| compound | symmetry | system | theory | remark | result |
|---|---|---|---|---|---|
| wurtzite BeO | - | F-for-O substitution (F_O), charge -1 | r²SCAN | such values missed their lab check | initial-state O 1s binding-energy shift from the perfect crystal (one atom 5.1 Å from the defect's centre) -1.67 eV |
| added Ti atom in a-Al₃O₃N | - | mean over cells' lowest sites | PBEsol on r²SCAN geometries | not checked against measurements; a learned potential made the glass; an electronic state is unsure | transition level above valence band (+3/+2) 1.74 eV |
| scission of surface-bound RuH(PF₃) into surface-bound RuH and PF₃ on the Al/Ru termination of RuAl(110) | - | - | r²SCAN+rVV10//rev-vdW-DF2 | this method puts whole depositions too far uphill; a ligand is bound by another atom than usual; the slab's lower magnetic state isn't used | reaction energy (each species adsorbed separately) 0.12 eV |
| HCOOH* → HCO* + OH* step on acac-precovered Rh(111) (1.3 acac nm⁻²) | - | 1.57 nm² cell, acac: acetylacetonate | r²SCAN+rVV10//rev-vdW-DF2 | the same calculation in rev-vdW-DF2 missed its lab check on clean surfaces' barriers; the barrier may be too high, as the path starts above the reactants' lowest state; the slab's lower magnetic state isn't used; the clean surface's value is doubtful; the clean surface's cell may differ in width | energy of the transition state less that on the clean surface, both relative to the gas -0.02 eV |
| wurtzite GaN | P63mc | F on N's site next to Fe on Ga's site, charge +2, spin 5/2, about Cs symmetry, nucleus: Ga with 4 N at 1.94 to 1.95 Å, 3.23 Å from the atom with the most spin | HSE | the isotropic part lacks core polarization | principal ⁶⁹Ga hyperfine value (smallest in size) 5.29 MHz; principal ⁶⁹Ga hyperfine value (middle in size) 5.88 MHz; principal ⁶⁹Ga hyperfine value (largest in size) 10.1 MHz |
| Si(110), with one H on each top Si atom, then modified (added HF: 2.4 per nm²) | - | recoil ejection of SiF3 from the surface, kick along the outward normal to the group SiF3 as a whole, which has 1 Si-Si bond to the surface and whose Si lies 0.95 Å below the highest atom, 1.25 nm² cell at 0 K, one trajectory after a recoil of 5.433 eV | r²SCAN molecular dynamics | - | magnetic moment within the SiF3's atomic spheres (at 14.8 fs) 0.00 μB; magnetic moment within the SiF3's atomic spheres (at 31.3 fs) 0.00 μB; magnetic moment within the SiF3's atomic spheres (at 50.8 fs) 0.00 μB; magnetic moment within the SiF3's atomic spheres (at 73.3 fs) 0.00 μB; magnetic moment within the SiF3's atomic spheres (at 101.8 fs) 0.35 μB |
| amorphous In-Ga-Zn oxide (In:Ga:Zn = 2:1:2) | - | O atom (neighbours Ga at 1.84 Å (which has 4 O), Zn at 1.87 Å (3 O), Zn at 1.91 Å (4 O); 3.33 Å from the defect) at an O vacancy (charge 0; the missing O was bonded to 2 In and 1 Zn; nearest metals In at 1.9 Å, Zn at 2.3 Å, Zn at 2.6 Å, In at 2.7 Å and Zn at 3.2 Å), 1 eV broadening, energy scale calibrated to ZnO's measured peak | LAK with a full core hole on r²SCAN geometries | such values missed their lab check; a learned potential made the glass; it may ionize in a larger cell | onset of the O K-edge absorption (where the cross-section reaches 0.25 Mb) 531.99 eV; centroid of the O K-edge absorption (over 528 to 548 eV) 538.84 eV; peak energy of the O K-edge absorption (1st of 3 peaks) 534.1 eV; peak energy of the O K-edge absorption (2nd of 3 peaks) 537.7 eV; peak energy of the O K-edge absorption (3rd of 3 peaks) 543.9 eV |
| interstitial B in a heterostructure of amorphous HfO₂ between TiN(001) electrodes | - | 1.3 Å from the electrode's outer plane at interface 1, 8.6×10¹³ per cm² | LAK | one site in one model; another form of the defect shifts it differently; only its sign was checked against measurements | shift of the electron barrier (positive if the effective work function rises) 0.02 eV |
| alpha-Al₂O₃ | - | Pt interstitial (Ptᵢ), charge +1, spin 1/2, about C1 symmetry, nucleus: Al with 6 O at 1.84 to 2.01 Å, 4.0 Å from the atom with the most spin | HSE | the isotropic part lacks core polarization | principal ²⁷Al hyperfine value (smallest in size) 11.0 MHz; principal ²⁷Al hyperfine value (middle in size) 11.2 MHz; principal ²⁷Al hyperfine value (largest in size) 15.3 MHz |
| Pt-Al compound PtAl₂ | Fm-3m, cubic | fluorite-type structure, under a constant hydrostatic pressure of 8 GPa, in tension along [111], other stresses relaxed, stress and strain counted from the hydrostatic state | r²SCAN | not checked against measurements; approximate; only a few wavevectors were tested | true stress at the first instability (an elastic one) 11.0 GPa; engineering tensile strain at the first instability 9.5 % |
| decomposition of adsorbed Ir(CH₂CHCH₂)(CO)₃ to adsorbed Ir(CH₂CHCH₂)(CO)₂ and adsorbed CO on Ir(211) with 7.7 preadsorbed O atoms per nm² | - | 1.82 nm² cell | harmonic transition-state theory on rev-vdW-DF2 | this method missed its lab check on clean surfaces' barriers; an adsorbed state may be short-lived; it may split as it lands; may be too fast, as any rise to the separated fragments isn't counted | log10 of the forward rate constant in s⁻¹ (200 °C) 13.0; log10 of the forward rate constant in s⁻¹ (300 °C) 13.0; log10 of the forward rate constant in s⁻¹ (400 °C) 13.0 |
| amorphous 1:2:1 indium-gallium-zinc oxide | - | O atom (bonded to 3 Ga; 3.02 Å from the defect) at an O vacancy (charge +2; the missing O was bonded to 1 In and 2 Ga; nearest metals Ga at 2.1 Å, Ga at 2.3 Å, In at 3.2 Å, In at 3.4 Å and Ga at 3.5 Å) | r²SCAN | such values missed their lab check; a learned potential made the glass; the structure isn't a minimum in HSE06; includes a lasting rearrangement of the glass | quadrupole coupling C_Q of ¹⁷O 4.96 MHz; field-gradient asymmetry η 0.68 |
| gaseous InMe2(O2CH) | - | name: (formato)dimethylindium | binary-encounter-Bethe (BEB) theory on G0W0 levels//ωB97X-D3(BJ) | not checked against measurements | total electron-impact ionization cross section at 70 eV 15.7 Å²; total electron-impact ionization cross section at 100 eV 15.7 Å²; total electron-impact ionization cross section at 200 eV 13.0 Å²; total electron-impact ionization cross section at 500 eV 7.99 Å²; total electron-impact ionization cross section at 1000 eV 4.94 Å² |
| amorphous 5:1:6 indium-gallium-zinc oxide | - | In atom (with a share of the trapped electrons; neighbours O at 2.09, 2.10 and 2.17 Å; nearest metal Zn at 2.82 Å; 4.02 Å from the defect) at interstitial H (charge -1; as a hydroxyl; nearest metals Zn at 2.2 Å, Zn at 2.4 Å, In at 2.5 Å, Zn at 2.7 Å and In at 2.7 Å) | r²SCAN | such values missed their lab check, which had only other elements; a learned potential made the glass; it may ionize in a larger cell; metals trap two of the electrons, and in HSE06 such forms are almost never as stable as charge +1 | quadrupole coupling C_Q of ¹¹⁵In -317 MHz; field-gradient asymmetry η 0.55 |
| amorphous indium gallium oxide with an atomic In:Ga ratio of 1:1 | - | O atom (bonded to 1 In and 2 Ga; 1.57 Å from the defect) at interstitial H (charge +1; as a hydroxyl; nearest metals Ga at 2.3 Å, Ga at 2.4 Å, Ga at 2.7 Å, Ga at 2.8 Å and In at 2.9 Å) | HSE06 on r²SCAN geometries | such values missed their lab check; a learned potential made the glass | quadrupole coupling C_Q of ¹⁷O 3.51 MHz |
| amorphous indium gallium oxide with an atomic In:Ga ratio of 2:1 | - | In atom (bonded to 6 O; 3.38 Å from the defect) at interstitial H (charge +1; as a hydroxyl; nearest metals Ga at 2.3 Å, In at 2.4 Å, Ga at 2.6 Å, In at 3.0 Å and In at 3.4 Å) | LAK on r²SCAN geometries | such values missed their lab check, which had only other elements; a learned potential made the glass | quadrupole coupling C_Q of ¹¹⁵In 336 MHz |
| hydroxylated α-cristobalite SiO₂(101) (single silanols, 4.9 OH/nm²) | - | band of the bend of CH bonded to two C and Ir (mixed with the skeletal bend at CH bonded to two C and Ir; the 2nd highest in wavenumber of 5 such; one mode per cell) at the reacting site after the step O-H* + Ir(MeCp)(chd) → O-Ir(chd)* + MeCpH (chd = 1,3-cyclohexadiene), 1.6 nm² cell | r²SCAN+rVV10 | not checked against measurements; the product may have lower forms | infrared intensity (per cell, field normal to the surface) 2.2 km/mol |
| pristine rutile TiO₂(110) | - | Si atom (in C3H9Si; bonded to 3 C, and to O of the surface) of reacted SiMe3Cl (split into C3H9Si (on O) and Cl (on Ti)), coverage 0.87 per nm² | r²SCAN+rVV10 | other products may be lower | shortest bond length Si-C 1.86 Å; longest bond length Si-C 1.88 Å; bond length Si-O (to the surface) 1.70 Å; height above the adsorbate-free surface's top heavy atom 1.7 Å |
| Al(111) surface, no adsorbates or surface termination groups | - | reaction OH* → O* + H* (ligand's decomposition on a metal; following H2O → OH* + H), 1.10 nm² cell | r²SCAN+rVV10 | not checked against measurements | reaction energy -0.55 eV; reaction energy (to the product, at the best site found) -0.98 eV |
| amorphous In-Ga-Zn oxide (In:Ga:Zn = 1:1:2) | - | O atom (neighbours Ga at 1.86 Å (which has 3 O), Zn at 2.01 Å (4 O), Zn at 2.04 Å (4 O), Zn at 2.06 Å (4 O); H at 2.14 Å; 2.14 Å from the defect) at an O vacancy with one H 3.4 Å away (charge 0; as H on metal; the missing O was bonded to 2 Ga and 1 Zn; the metals nearest to the vacant site are Ga at 1.3 Å, Ga at 2.0 Å, Zn at 2.6 Å, Zn at 3.1 Å and Zn at 3.4 Å) | r²SCAN | a learned potential made the glass; this form is never the stable one in HSE06 | net s spin on the atom (in its PAW sphere) 0.005 electrons; net p spin on the atom (in its PAW sphere) 0.065 electrons |
| t-phase Hf₀.₅Zr₀.₅O₂ (space group P42/nmc) with 6.25 cation% Ca and 12.5 cation% Ta | - | stress-free, one quasi-random Hf13Zr13Ta4Ca2O64 cell | HSE | not checked against measurements; the tetragonal cell is distorted, and is tetragonal only on average | calculated band gap (counting any defect levels) 5.57 eV |
| HfO₂(-111) (monoclinic), bare slab with 0.8 HF per nm² added | - | recoil ejection of Hf from the surface, kick along the outward normal to the Hf atom, which has 6 Hf-O and 1 Hf-F bonds to the surface and lies 1.71 Å below the highest atom, 1.31 nm² cell at 0 K | r²SCAN molecular dynamics | not checked against measurements; may be off, as the trajectory didn't conserve energy well; it passes close to another atom | threshold recoil energy (at which the Hf leaves as HfFO(OH)) 24.2 eV |
| Ti₃AlC(001)/a-HfO₂/Ti₃AlC(001) stack | - | Ti atom (bonded to 1 H at 1.97 Å, 1 C at 2.16 Å, 1 O at 2.29 Å and 3 Al at 2.64 to 3.20 Å; bonded to the added H; in the electrode's outer plane) at interstitial H (0.9 Å outside the electrode's outer plane) in a stack | r²SCAN ΔSCF | atoms' shifts narrowly missed their lab check; one small model of the interface; the stack's own moments are left out | core-level Ti 2p binding-energy shift (relative to the same atom without the defect) 0.15 eV |
| 4H-SiC | - | C-Mg pair (C_Si–Mg_Si), 4H polytype, charge -1, spin 1/2, on the quasi-cubic site of Si and the quasi-cubic site of Si, about C1 symmetry, nucleus: Mg with 4 C at 2.07 to 2.26 Å, part of the defect, 2.26 Å from the atom with the most spin | r²SCAN on HSE06 geometries | - | quadrupole coupling eQVzz/h of ²⁵Mg 17.5 MHz; net spin on the atom (in its Voronoi cell) 0.055 electrons |